DFT results

crystal; system; theory; remark; shortest intracluster Mg–Mg distance [angstrom]; d_min(O_surf) [angstrom]; overall charge state of the cluster from Bader charge analysis [e]; sum of the Hirshfeld spin moments of the cluster atoms [Bohr magnetons]; adhesion energy relative to the free cluster frozen in its supported geometry (positive = bound) [eV]
supported Mg_3 cluster on hydroxylated α-Al₂O₃(0001) at a bridging-OH density of 15.3 nm⁻²; lowest heaped or upright form; r²SCAN+rVV10; may include a change of the surface itself; 3.01; 2.09; 0.57; 0.0; 1.81
Mg_2 on clean MgO(100); lowest flat-lying form; r²SCAN+rVV10; -; 3.17; 2.13; 0.37; 0.0; 1.06